First-principles data

Formula, Symmetry, System, Theory, Valence band maximum below the vacuum level [eV], experimental value
4H-ZnS (21-30) surface, -, "ZnS termination above Zn2S2, from the bulk band edges", HSE06, 6.8, ZnS (phase not stated): ionisation energy 7.5 eV
ordered PbZr0.75Ti0.25O3 (100) surface, "I4mm, No. 107", "Zr3TiO8 termination above Pb4O4, from the bulk band edges", r²SCAN, 5.6, -
Ca1 Nb2 O21 P6 (110) surface, "C2/m, No. 12", "2 O (out of 3 O) termination above O (out of 3 O) and 2 P, from the bulk band edges", HSE06, 10.6, -
tetragonal SrHfO3 (110) surface, -, "Sr2O2 termination above O, from the bulk band edges", r²SCAN, 4.6, -
O1 S3 Zn4 (110) surface, "P-43m, No. 215", "Zn termination above 2 S, from the bulk band edges", HSE06, 7.1, -
Ba3 Mn2 O8 (01-12) surface, "R-3m, No. 166", "O termination above Ba, from the bulk band edges", HSE06, 5.7, -
PdU2S4, Fdd2, "(121) surface, ending in U over 3 S, from the bulk band edges", r²SCAN, 4.3, -
C7H9Cl4Hg2NO, P-1, "(100) surface, ending in H2Cl over CCl, H, C, C, N and Hg2C3H3, from the bulk band edges", r²SCAN+rVV10, 7.2, -
Cu2 O1 (010) surface, "Cmcm, No. 63", "Cu termination above O, from the bulk band edges", r²SCAN, 4.5, Cu2 O1 (Pn-3m): ionisation energy 5.15 eV (photoemission threshold)
ordered Hf0.5Ti0.5O2 (001) surface, "I-4m2, No. 119", "O termination above Hf, from the bulk band edges", HSE06, 7.6, -
N2 Te1 Th2 (101) surface, "I4/mmm, No. 139", "Th termination above N, from the bulk band edges", HSE06, 3.2, -
La2 O6 S1 (310) surface, "C2/c, No. 15", "O termination above 4 O, from the bulk band edges", r²SCAN, 6.7, -
Mn2 O7 Sc2 (110) surface, "Fd-3m, No. 227", "half a layer of O termination above half a layer of MnSc, half a layer of O and MnScO3, from the bulk band edges", r²SCAN+U, 6.8, -
ordered Ga0.75Al0.25P (110) surface, "I-42m, No. 121", "Ga2P2 termination above GaAlP2, from the bulk band edges", r²SCAN, 5.7, -
F1 Fe1 O3 Se1 (010) surface, "P21/c, No. 14", "F (out of O2F) termination above half a layer of Fe, Se, O, O2F, 2 O (out of O2F) and O, from the bulk band edges", HSE06, 9.2, -
Cu1 Li2 O8 W2 (2-10) surface, "P-1, No. 2", "O (out of CuO4) termination above LiO2, W, CuO3 (out of CuO4) and W, from the bulk band edges", r²SCAN, 7.7, -
Mn1 Se1 (10-10) surface, "P63mc, No. 186", "Mn1 Se1 termination above Mn1 Se1, from the bulk band edges", HSE06, 6.8, -
Ag1 O24 P6 Ti4 (001) surface, "P-1, No. 2", "Ti (out of TiO2) termination above 2 O (out of TiO2) and O, from the bulk band edges", r²SCAN, 8.5, -
Ba4 O1 P2 (101) surface, "I4/mmm, No. 139", "BaO termination above Ba, from the bulk band edges", r²SCAN+rVV10, 2.2, -
LiNbO3-type ZnSnO3 (11-20) surface, -, "O termination above O and O, from the bulk band edges", r²SCAN, 7.8, -
Cs2 F6 Hf1 (0001) surface, "P-3m1, No. 164", "Cs termination above 3 F, from the bulk band edges", r²SCAN, 8.3, -
LaTiSbO6, P312, "(11-20) surface, ending in 2 O over O, from the bulk band edges", r²SCAN, 7.5, -
Sr6ZrO8, Fm-3m, "(100) surface, ending in Sr2ZrO4 over O, from the bulk band edges", HSE06, 5.3, -
MgZnS2, P3m1, "(11-20) surface, ending in MgZnS2 over MgZnS2, from the bulk band edges", r²SCAN, 6.4, -
Ba4IrO6, R-3c, "(10-11) surface, ending in Ba over 2 O, from the bulk band edges", r²SCAN, 2.9, -
O13 P4 Y2 (100) surface, "C2221, No. 20", "half a layer of O termination above 2 O (out of PO2), half a layer of Y2P2O4, P (out of PO2), half a layer of O and O, from the bulk band edges", r²SCAN, 8.6, -
P2 S7 Zr1 (101) surface, "Fddd, No. 70", "S termination above S, from the bulk band edges", r²SCAN+rVV10, 6.4, -
ordered In0.5Al0.5N (100) surface, "Pmc21, No. 26", "InN termination above AlN, from the bulk band edges", HSE06, 5.5, -
Ag1 In1 Mg2 Se4 (001) surface, "I-42m, No. 121", "half a layer of Mg termination above 2 Se, from the bulk band edges", r²SCAN+rVV10, 7.0, -
Ba2 Se3 Zn1 (001) surface, "Pnma, No. 62", "Zn termination above Se, from the bulk band edges", HSE06, 5.8, -
In7AlSb8, F-43m, "(110) surface, ending in In4Sb4 over In3AlSb4, from the bulk band edges", r²SCAN+rVV10, 4.7, -
delafossite CuTaN2, R-3m, "(01-15) surface, ending in half a plane of Cu over TaN2, from the bulk band edges", HSE06, 5.1, -